First-principles data

Crystal  Symmetry  Method  Result
MnFe6In4SnO18  P312, trigonal  r2SCAN+U  gain of the lowest order found, collinear or not, over the try's own 9.5 meV per magnetic atom; gain of a non-collinear order with the crystal held 11.5 meV per magnetic atom; angle between the nearest spins that lie on no one line 117 °; gain of a non-collinear order over the lowest collinear one 9.5 meV per magnetic atom; gain of a non-coplanar order over the lowest flat or collinear one 0.0 meV per magnetic atom; lead of the lowest order, collinear or not, over parallel spins 190 meV per magnetic atom
NiZrSe5  I4/mmm, tetragonal  r2SCAN+rVV10  magnetic moment 0.00 μB per atom
As2Se3  P2_1/m, monoclinic  r2SCAN+D4  magnetic moment 0.00 μB per atom
Mn11Pb2As6  P4mm, tetragonal  r2SCAN  volume 18.1 Å³ per atom